methylated a-SiO₂ (SiOCH model) with 2.8 Si-CH₃ and 1.4 OH per nm², tricarbonyl(trimethylenemethane)ruthenium adsorbed on a full inhibitor layer of HCOOH (bound by HCOOH + OH* → CHO2* + H2O; 1.4 per nm²), cell footprint 1.45 nm², gas pressure set to 10 Pa; transition-state theory on ωB97M-V//r2SCAN+rVV10 (remark: not checked against measurements; one patch of a glass that a learned potential made; the slab may have a lower form; with estimated vibrations); lg θeq for molecular adsorption at 250 °C, with no reactions considered: -9.1
Si-H/NH-terminated β-Si₃N₄(0001) (6.0 and 6.0 nm⁻², respectively), RuO4 adsorbed, cell footprint 1.50 nm², gas pressure set to 10 Pa; transition-state theory on optB88-vdW//r2SCAN+rVV10 (remark: not checked against measurements; an electron probably moves on adsorption); lg θeq for molecular adsorption at 250 °C, with no reactions considered: -6.3
amorphous HfO₂ with 6.7 OH/nm², HfI4 adsorbed on a full inhibitor layer of ethanol (bound by EtOH + OH* → C2H5O* + H2O; 5.9 per nm²), less one molecule per cell,, cell footprint 1.19 nm², gas pressure set to 10 Pa; transition-state theory on HSE06-D3(BJ)//r2SCAN+rVV10 (remark: not checked against measurements; one patch of a glass that a learned potential made; with estimated vibrations); lg θeq for molecular adsorption at 250 °C, with no reactions considered: -3.6
clean W(110) surface, tetrakis(dimethylamido)hafnium adsorbed on a full inhibitor layer of butylamine (bound by BuNH2 → C4H10N* + ½ H2; 6.1 per nm²), less one molecule per cell,, cell footprint 1.48 nm², gas pressure set to 10 Pa; transition-state theory on rev-vdW-DF2//r2SCAN+rVV10 (remark: not checked against measurements; with estimated vibrations); lg θeq for molecular adsorption at 250 °C, with no reactions considered: -11.1
clean Cu(111) surface, RuO4 adsorbed on a full inhibitor layer of 1-hexyne (bound by BuCCH → C6H9* + ½ H2; 6.1 per nm²), less one molecule per cell,, cell footprint 1.48 nm², gas pressure set to 10 Pa; transition-state theory on rev-vdW-DF2//r2SCAN+rVV10 (remark: not checked against measurements; the inhibitors move aside, over an unknown barrier; with estimated vibrations); lg θeq for molecular adsorption at 250 °C, with no reactions considered: 0.0
amorphous Al₂O₃ with 7.2 OH/nm², Mo(CO)6 adsorbed on a full inhibitor layer of hexanethiol (bound by HexSH + OH* → C6H13S* + H2O; 4.5 per nm²), less one molecule per cell,, cell footprint 1.11 nm², gas pressure set to 10 Pa; transition-state theory on r2SCAN+rVV10 (remark: not checked against measurements; one patch of a glass that a learned potential made; the slab has a lower form; with estimated vibrations); lg θeq for molecular adsorption at 250 °C, with no reactions considered: -8.1
clean Ru(0001) surface, MoO2Cl2 adsorbed on a full inhibitor layer of butanethiol (bound by BuSH → C4H9S* + ½ H2; 5.7 per nm²), cell footprint 1.57 nm², gas pressure set to 10 Pa; transition-state theory on r2SCAN+rVV10 (remark: not checked against measurements; it binds more strongly between the inhibitors; rates may be too high at low temperature; with estimated vibrations); lg θeq for molecular adsorption at 400 °C, with no reactions considered: -8.6
bare TiN(100) surface, tricarbonyl(trimethylenemethane)ruthenium adsorbed on a full inhibitor layer of pivalic acid (bound by tBuCOOH → C5H9O2* + ½ H2; 3.9 per nm²), cell footprint 1.78 nm², gas pressure set to 10 Pa; transition-state theory on rev-vdW-DF2//r2SCAN+rVV10 (remark: not checked against measurements; its electronic state is in doubt; the reference layer relaxed to a lower form; with estimated vibrations); lg θeq for molecular adsorption at 250 °C, with no reactions considered: -11.5